First-principles data

GGA-PBE gives Cs$_{2}$FI (space group #166) an incompressibility of 12 GPa.
PET-MAD-S 1.6 (machine-learned potential) predicts that Al$_{4}$P$_{3}$As (space group #160) has an incompressibility of 76 GPa.